transition-state theory on ωB97M-V//r²SCAN+rVV10 predicts that the ligand transfer F* + BCl3 → Cl* + BFCl2, which hands Cl to a top Zr atom (originally bonded to 5 F and 3 O) on m-ZrO2(-111) fluorinated to 18.0 F per nm² (surface area of 1.33 nm² per cell) (remark: r2SCAN+rVV10 missed its lab check on barriers; a higher saddle may lie on the way; the starting site has a lower form; the surface is metastable, as it has a lower form) has a log10 of the rate of crossing the barrier in s⁻¹ (from the gas at 1 Torr, per free site, 150 °C) of 1.4, a log10 of the rate of crossing the barrier in s⁻¹ (from the gas at 1 Torr, per free site, 250 °C) of 1.3, a log10 of the rate of crossing the barrier in s⁻¹ (from the gas at 1 Torr, per free site, 350 °C) of 1.3, a log10 of the rate constant of crossing the barrier in s⁻¹ (from the adsorbed state, 150 °C) of 7.1, a log10 of the rate constant of crossing the barrier in s⁻¹ (from the adsorbed state, 250 °C) of 7.9 and a log10 of the rate constant of crossing the barrier in s⁻¹ (from the adsorbed state, 350 °C) of 8.5.

transition-state theory on RPBE//r²SCAN+rVV10 predicts that the etch step (*O)HfF3 + HF(g) → *OH + HfF4(g) (HF breaking the last Hf-O back bond; once the site has reacted with 2 HF; Hf in place of the reacting Si atom; the site also has a dative bond to *OH) on (101) surface of α-cristobalite SiO2 with a single-silanol density of 4.9 nm⁻² (simulation cell of 1.63 nm²) (remark: r2SCAN+rVV10 missed its lab check on barriers; the products lie above the transition state; the reference surface relaxed to a lower form) has a log10 of the rate of crossing the barrier in s⁻¹ (from the gas at 1 Torr, per free site, 250 °C) of -2.7, a log10 of the rate of crossing the barrier in s⁻¹ (from the gas at 1 Torr, per free site, 600 °C) of -1.0, a log10 of the rate constant of crossing the barrier in s⁻¹ (from the adsorbed state, 25 °C) of -2.4, a log10 of the rate constant of crossing the barrier in s⁻¹ (from the adsorbed state, 250 °C) of 3.6 and a log10 of the rate constant of crossing the barrier in s⁻¹ (from the adsorbed state, 600 °C) of 6.7.

transition-state theory on rev-vdW-DF2//r²SCAN+rVV10 gives the reaction GeH4(g) → GeH3* + H* (dissociative adsorption) at the two atoms of one dimer (bare Si and bare Si) on clean strained-Si (001) surface (2×1, +3.0% in-plane strain) (A = 2.51 nm² per surface cell) (remark: r2SCAN+rVV10 missed its lab check on barriers) a log10 of the rate of crossing the barrier in s⁻¹ (from the gas at 1 Torr, per free site, 400 °C) of 3.2, a log10 of the rate of crossing the barrier in s⁻¹ (from the gas at 1 Torr, per free site, 600 °C) of 3.2, a log10 of the rate of crossing the barrier in s⁻¹ (from the gas at 1 Torr, per free site, 800 °C) of 3.2, a log10 of the rate of crossing the barrier in s⁻¹ (from the gas at 1 Torr, per free site, 1000 °C) of 3.2, a log10 of the rate constant of crossing the barrier in s⁻¹ (from the adsorbed state, 400 °C) of 10.0 and a log10 of the rate constant of crossing the barrier in s⁻¹ (from the adsorbed state, 600 °C) of 10.5.

transition-state theory on rev-vdW-DF2//r²SCAN+rVV10 gives the reaction aniline → NHPh* + H* (dissociative adsorption) on clean (111) surface of Cu (A = 0.88 nm² per surface cell) (remark: r2SCAN+rVV10 missed its lab check on barriers) a log10 of the rate of crossing the barrier in s⁻¹ (from the gas at 1 Torr, per free site, 100 °C) of -4.5, a log10 of the rate of crossing the barrier in s⁻¹ (from the gas at 1 Torr, per free site, 200 °C) of -3.5, a log10 of the rate of crossing the barrier in s⁻¹ (from the gas at 1 Torr, per free site, 300 °C) of -2.8, a log10 of the rate of crossing the barrier in s⁻¹ (from the gas at 1 Torr, per free site, 400 °C) of -2.3, a log10 of the rate constant of crossing the barrier in s⁻¹ (from the adsorbed state, 100 °C) of -2.8 and a log10 of the rate constant of crossing the barrier in s⁻¹ (from the adsorbed state, 200 °C) of 0.5.

transition-state theory on r²SCAN+rVV10 gives the reaction SiH3CH3(g) → SiH2CH3* + H* (dissociative adsorption; SiH2CH3 goes to the P atom and H to the Si atom) at the two atoms of one dimer (bare Si and bare P) on adsorbate-free Si(001)-(2×1) (A = 2.36 nm² per surface cell) (remark: this method missed its lab check on barriers) a log10 of the rate of crossing the barrier in s⁻¹ (from the gas at 1 Torr, per free site, 400 °C) of 1.1, a log10 of the rate of crossing the barrier in s⁻¹ (from the gas at 1 Torr, per free site, 600 °C) of 1.3, a log10 of the rate of crossing the barrier in s⁻¹ (from the gas at 1 Torr, per free site, 800 °C) of 1.4, a log10 of the rate of crossing the barrier in s⁻¹ (from the gas at 1 Torr, per free site, 1000 °C) of 1.5, a log10 of the rate constant of crossing the barrier in s⁻¹ (from the adsorbed state, 400 °C) of 9.9 and a log10 of the rate constant of crossing the barrier in s⁻¹ (from the adsorbed state, 600 °C) of 10.3.

transition-state theory on HSE06-D3(BJ)//r²SCAN+rVV10 gives the etch step (*N)2(*NH)Si(CH3) + HF(g) → (*N)2SiF(CH3)···*NH2 (HF adding across the Si-N back bond (to *NH)) on β-Si3N4(0001) surface with 6.0 NH2 groups and 6.0 NH groups per nm² (simulation cell of 1.50 nm²) (remark: r2SCAN+rVV10 missed its lab check on barriers; a higher saddle may lie on the way) a log10 of the rate of crossing the barrier in s⁻¹ (from the gas at 1 Torr, per free site, 250 °C) of -6.3, a log10 of the rate of crossing the barrier in s⁻¹ (from the gas at 1 Torr, per free site, 600 °C) of -2.8, a log10 of the rate constant of crossing the barrier in s⁻¹ (from the adsorbed state, 25 °C) of -14.6, a log10 of the rate constant of crossing the barrier in s⁻¹ (from the adsorbed state, 250 °C) of -3.0 and a log10 of the rate constant of crossing the barrier in s⁻¹ (from the adsorbed state, 600 °C) of 3.2.

transition-state theory on rev-vdW-DF2//r²SCAN+rVV10 gives the reaction GeH4(g) + H* → GeH3* + H2(g) (exchange with a surface group; the molecule's Ge atom gives one of its own H atoms to the leaving group, and takes the surface's) at a surface Ge atom on Ge(001)-(2×1):H (A = 2.56 nm² per surface cell) (remark: not checked against measurements; a lower path may exist) a log10 of the rate of crossing the barrier in s⁻¹ (from the gas at 1 Torr, per free site, 300 °C) of -10.6, a log10 of the rate of crossing the barrier in s⁻¹ (from the gas at 1 Torr, per free site, 400 °C) of -8.2, a log10 of the rate of crossing the barrier in s⁻¹ (from the gas at 1 Torr, per free site, 500 °C) of -6.5 and a log10 of the rate constant of crossing the barrier in s⁻¹ (from the adsorbed state, 300 °C) of -2.7.

transition-state theory on RPBE//r²SCAN+rVV10 predicts that the reaction SiHCl3(g) → SiHCl2* + Cl* (dissociative adsorption; SiHCl2 goes to the Ge atom and Cl to the Si atom) at the two atoms of one dimer (bare Si and bare Ge) on H-precovered Si0.75Ge0.25(001)-(2×1), reaction site excepted, under −1.0% epitaxial strain to match Si (A = 2.36 nm² per surface cell) (remark: r2SCAN+rVV10 missed its lab check on barriers; one random arrangement of the alloy) has a log10 of the rate of crossing the barrier in s⁻¹ (from the gas at 1 Torr, per free site, 400 °C) of -3.7, a log10 of the rate of crossing the barrier in s⁻¹ (from the gas at 1 Torr, per free site, 600 °C) of -2.6, a log10 of the rate of crossing the barrier in s⁻¹ (from the gas at 1 Torr, per free site, 800 °C) of -1.8 and a log10 of the rate of crossing the barrier in s⁻¹ (from the gas at 1 Torr, per free site, 1000 °C) of -1.3.

transition-state theory on RPBE//r²SCAN+rVV10 predicts that the reaction O-Ti(NMe2)3* + H2O → O-Ti(NMe2)2(OH)* + HNMe2 (co-reactant's ligand exchange; following O-H* + Ti(NMe2)4 → O-Ti(NMe2)3* + HNMe2; the grafted Ti is bonded to two O of the surface) on amorphous InGaZnO4 with 6.9 OH per nm² (1.16 nm² cell) (remark: r2SCAN+rVV10 missed its lab check on barriers; a higher saddle may lie on the way; one patch of a glass that a learned potential made; the products lie above the transition state) has a log10 of the rate of crossing the barrier in s⁻¹ (from the gas at 1 Torr, per free site, 200 °C) of -3.6, a log10 of the rate of crossing the barrier in s⁻¹ (from the gas at 1 Torr, per free site, 300 °C) of -2.7, a log10 of the rate of crossing the barrier in s⁻¹ (from the gas at 1 Torr, per free site, 400 °C) of -2.1, a log10 of the rate constant of crossing the barrier in s⁻¹ (from the adsorbed state, 100 °C) of 2.0, a log10 of the rate constant of crossing the barrier in s⁻¹ (from the adsorbed state, 200 °C) of 4.1 and a log10 of the rate constant of crossing the barrier in s⁻¹ (from the adsorbed state, 300 °C) of 5.5.

transition-state theory on r²SCAN+rVV10 gives the reaction SiH4(g) → SiH3* + H* (dissociative adsorption) at the two atoms of one dimer (bare Ge and bare Ge) on clean 2×1 two-atomic-layer Ge film on Si(001) (A = 2.36 nm² per surface cell) (remark: this method missed its lab check on barriers) a log10 of the rate of crossing the barrier in s⁻¹ (from the gas at 1 Torr, per free site, 400 °C) of 0.8, a log10 of the rate of crossing the barrier in s⁻¹ (from the gas at 1 Torr, per free site, 600 °C) of 1.4, a log10 of the rate of crossing the barrier in s⁻¹ (from the gas at 1 Torr, per free site, 800 °C) of 1.8, a log10 of the rate of crossing the barrier in s⁻¹ (from the gas at 1 Torr, per free site, 1000 °C) of 2.2, a log10 of the rate constant of crossing the barrier in s⁻¹ (from the adsorbed state, 400 °C) of 7.5 and a log10 of the rate constant of crossing the barrier in s⁻¹ (from the adsorbed state, 600 °C) of 8.5.

transition-state theory on RPBE//r²SCAN+rVV10 predicts that the reaction H2O(g) → OH* + H* (dissociative adsorption; OH goes to the Si atom and H to the C atom) at two bonded surface atoms (bare Si and bare C) on 4H-SiC(11-20) that is otherwise covered with H (A = 1.07 nm² per surface cell) (remark: r2SCAN+rVV10 missed its lab check on barriers) has a log10 of the rate of crossing the barrier in s⁻¹ (from the gas at 1 Torr, per free site, 1350 °C) of 3.1 and a log10 of the rate of crossing the barrier in s⁻¹ (from the gas at 1 Torr, per free site, 1600 °C) of 3.1.

transition-state theory on rev-vdW-DF2//r²SCAN+rVV10 predicts that the ligand transfer F* + SnCl4 → Cl* + SnFCl3, which hands Cl to a top Ga atom (originally bonded to 3 F and 2 O) on fluorinated β-Ga2O3(010) with 11.6 F/nm² (surface area of 1.37 nm² per cell) (remark: r2SCAN+rVV10 missed its lab check on barriers; a higher saddle may lie on the way; a lower path may exist; the barrier may be largely the molecule's release from another site; the products lie above the transition state; the surface is metastable, as it has a lower form) has a log10 of the rate of crossing the barrier in s⁻¹ (from the gas at 1 Torr, per free site, 150 °C) of 4.4, a log10 of the rate of crossing the barrier in s⁻¹ (from the gas at 1 Torr, per free site, 250 °C) of 3.6, a log10 of the rate of crossing the barrier in s⁻¹ (from the gas at 1 Torr, per free site, 350 °C) of 3.1, a log10 of the rate constant of crossing the barrier in s⁻¹ (from the adsorbed state, 150 °C) of 5.1, a log10 of the rate constant of crossing the barrier in s⁻¹ (from the adsorbed state, 250 °C) of 6.6 and a log10 of the rate constant of crossing the barrier in s⁻¹ (from the adsorbed state, 350 °C) of 7.6.

transition-state theory on RPBE//r²SCAN+rVV10 gives the reaction GaCH3(g) + NH2* → NH(GaH(CH3))* (insertion in a surface bond) at a surface Ga atom on otherwise H-covered GaN(0001) (H on three top atoms in four, a neighbouring Ga bears H, 1.05 nm² cell) (remark: not checked against measurements; a higher saddle may lie on the way; the surface rearranged as it relaxed) a log10 of the rate of crossing the barrier in s⁻¹ (from the gas at 1 Torr, per free site, 900 °C) of 0.5, a log10 of the rate of crossing the barrier in s⁻¹ (from the gas at 1 Torr, per free site, 1100 °C) of 0.8, a log10 of the rate constant of crossing the barrier in s⁻¹ (from the adsorbed state, 700 °C) of 1.3, a log10 of the rate constant of crossing the barrier in s⁻¹ (from the adsorbed state, 900 °C) of 3.3 and a log10 of the rate constant of crossing the barrier in s⁻¹ (from the adsorbed state, 1100 °C) of 4.7.

transition-state theory on ωB97M-V//r²SCAN+rVV10 predicts that the ligand transfer F* + GeCl4 → Cl* + GeFCl3, which hands Cl to a top In atom (originally bonded to 6 F) on InF3 (01-12) (surface area of 1.17 nm² per cell) (remark: r2SCAN+rVV10 missed its lab check on barriers) has a log10 of the rate of crossing the barrier in s⁻¹ (from the gas at 1 Torr, per free site, 150 °C) of 2.2, a log10 of the rate of crossing the barrier in s⁻¹ (from the gas at 1 Torr, per free site, 250 °C) of 2.0, a log10 of the rate of crossing the barrier in s⁻¹ (from the gas at 1 Torr, per free site, 350 °C) of 1.9, a log10 of the rate constant of crossing the barrier in s⁻¹ (from the adsorbed state, 150 °C) of 9.4, a log10 of the rate constant of crossing the barrier in s⁻¹ (from the adsorbed state, 250 °C) of 10.1 and a log10 of the rate constant of crossing the barrier in s⁻¹ (from the adsorbed state, 350 °C) of 10.5.

transition-state theory on RPBE//r²SCAN+rVV10 predicts that the reaction NH2* + H2S → SH* + NH3 (surface group's replacement) on AlN(10-10), with one NH2 on each top Al and one H on each top N (0.93 nm² cell) (remark: not checked against measurements) has a log10 of the rate of crossing the barrier in s⁻¹ (from the gas at 1 Torr, per free site, 100 °C) of -18.3, a log10 of the rate of crossing the barrier in s⁻¹ (from the gas at 1 Torr, per free site, 200 °C) of -14.1, a log10 of the rate of crossing the barrier in s⁻¹ (from the gas at 1 Torr, per free site, 300 °C) of -11.4 and a log10 of the rate of crossing the barrier in s⁻¹ (from the gas at 1 Torr, per free site, 400 °C) of -9.4.

transition-state theory on rev-vdW-DF2//r²SCAN+rVV10 predicts that the reaction AsH3(g) + CH3* → AsH2* + CH4(g) (exchange with a surface group; the molecule's H atom bonds to the surface group's C atom, and the rest of the molecule stays on the surface) at a surface Al atom on otherwise clean AlAs(110) (a neighbouring As bears H, 1.36 nm² cell) (remark: not checked against measurements; the barrier may be largely the molecule's release from another site) has a log10 of the rate of crossing the barrier in s⁻¹ (from the gas at 1 Torr, per free site, 400 °C) of -4.8, a log10 of the rate of crossing the barrier in s⁻¹ (from the gas at 1 Torr, per free site, 550 °C) of -3.6, a log10 of the rate of crossing the barrier in s⁻¹ (from the gas at 1 Torr, per free site, 700 °C) of -2.7, a log10 of the rate constant of crossing the barrier in s⁻¹ (from the adsorbed state, 400 °C) of 0.4, a log10 of the rate constant of crossing the barrier in s⁻¹ (from the adsorbed state, 550 °C) of 2.5 and a log10 of the rate constant of crossing the barrier in s⁻¹ (from the adsorbed state, 700 °C) of 3.9.